* Au1 Lu1 Pb1 Se3 (Cmcm, orthorhombic): rev-vdW-DF2 formation energy -0.90 eV/atom